Computed values

At the optB88-vdW//rev-vdW-DF2 level, the reaction MoO2F2(g) + (CH3)2NNH2(g) → Mo(s) + 2 HCN(g) + 2 H2O(g) + 2 HF(g) (remark: this method missed its lab check, putting depositions too far uphill) shows a reaction energy without zero-point or thermal corrections of 3.60 eV, a Gibbs free energy change at 200 °C for gaseous reactants and products each at 1 bar of 0.54 eV, a Gibbs free energy change at 300 °C for gaseous reactants and products each at 1 bar of -0.05 eV and a Gibbs free energy change at 400 °C for gaseous reactants and products each at 1 bar of -0.63 eV.
According to optB88-vdW//rev-vdW-DF2, the reaction Ir(CH2CHCHCH2)Cp(g) + 15/2 chd(g) → Ir(s) + 17/2 C6H6(g) + 4 H2(g) + 3 CH4(g) (chd: 1,3-cyclohexadiene) (remark: this method missed its lab check, putting depositions too far uphill) has a reaction energy without zero-point or thermal corrections of -6.81 eV, a Gibbs free energy change at 200 °C for gaseous reactants and products each at 1 bar of -11.67 eV, a Gibbs free energy change at 300 °C for gaseous reactants and products each at 1 bar of -12.49 eV and a Gibbs free energy change at 400 °C for gaseous reactants and products each at 1 bar of -13.31 eV.
According to RPBE//rev-vdW-DF2, the reaction Rh(CH2CHCH2)3(g) + 3/4 CH3CH2OH(g) → Rh(s) + 3 CH3CHCH2(g) + 3/4 CH2CO(g) (remark: this method missed its lab check, putting depositions too far uphill) has a reaction energy without zero-point or thermal corrections of -0.87 eV, a Gibbs free energy change at 200 °C for gaseous reactants and products each at 1 bar of -2.82 eV, a Gibbs free energy change at 300 °C for gaseous reactants and products each at 1 bar of -3.19 eV and a Gibbs free energy change at 400 °C for gaseous reactants and products each at 1 bar of -3.56 eV.
According to optB88-vdW//rev-vdW-DF2, the reaction Ru(MeCp)2(g) + 17 CH3CH2OH(g) → Ru(s) + 17 CH3CHO(g) + 12 CH4(g) (remark: this method missed its lab check, putting depositions too far uphill) has a reaction energy without zero-point or thermal corrections of 1.40 eV, a Gibbs free energy change at 200 °C for gaseous reactants and products each at 1 bar of -8.80 eV, a Gibbs free energy change at 300 °C for gaseous reactants and products each at 1 bar of -10.51 eV and a Gibbs free energy change at 400 °C for gaseous reactants and products each at 1 bar of -12.21 eV.